Simulation summary

Hf2Zr2Mo3Mn5 (P-6m2)
functional: DFT (r2SCAN)
maximum local magnetic moment: 3.35 μB
spontaneous magnetization: 0.00 T
modulus of the electron spin polarization P(E_F): 0.00 %
energetic preference for ferromagnetism over the lowest-lying alternative ordering: -168 meV per magnetic atom

B1 Co1 Ti1 (Pnma)
functional: DFT (r2SCAN)
magnetic moment per atom: 0.00 μ_B/atom

(001) Cu1 P1 Se2 Si1 Zn1 surface (I-42d)
functional: r2SCAN+rVV10
remark: may be polar
surface energy: 1.39 J/m2

cadmium bromide (I41/amd), spin-restricted
functional: r2SCAN+rVV10
shear modulus: 11.1 GPa
elastic modulus: 28.5 GPa

ordered ZnTe0.5Se0.5 (P-4m2)
functional: r2SCAN+rVV10
bulk modulus K: 59 GPa

Al5 Be20 Co4 V1 (I-4)
functional: DFT (r2SCAN)
volume per atom: 9.0 Å³/atom

magnesium orthogermanate (Imma)
functional: DFT (r2SCAN)
magnetic moment per atom: 0.00 μ_B/atom

Ir2 Mo1 O7 (P-1)
functional: r2SCAN+rVV10
volume per atom: 10.8 Å³/atom

(110) silica surface (I-43m)
functional: r2SCAN+rVV10
VBM depth below vacuum: 7.38 eV
observed: SiO2 (amorphous): ionisation energy 9.4 eV

In2GeS5 (C2/m)
functional: r2SCAN+rVV10
density: 4.24 g/cm^3
E_compound − E_competing phases: 13 meV per atom
atomization energy per atom: 3.71 eV per atom

Co1 Sc5 Sn3 (P63/mcm)
functional: DFT (r2SCAN)
bulk modulus K: 79 GPa

Al1 Ti1 Y2 (P4/nmm)
functional: DFT (r2SCAN)
volume per atom: 25.8 Å³/atom

sapphire (alumina)
functional: hybrid DFT (HSE06)
B (HSE06): 258 GPa
modulus of rigidity from HSE06: 164 GPa
Young's modulus calculated with HSE06: 406 GPa
observed: bulk modulus 250 GPa (ceramic, hot-pressed, density 3.92 g/cm3, ultrasonic velocity), shear modulus 162 GPa (α (corundum), ceramic, 99.9% pure), Young's modulus 386 GPa (α (corundum), ceramic, 99.9% pure)

Cd3 Cr9 S15 Te1 (P1)
functional: DFT (r2SCAN)
bulk modulus K: 85 GPa

Al4 Be4 C5 (P-3m1)
functional: hybrid DFT (HSE06)
calculated energy band gap: 1.87 eV

Hg1 Ni1 O2 (P63/mmc)
functional: r2SCAN+U
magnetic moment per atom: 0.00 μ_B/atom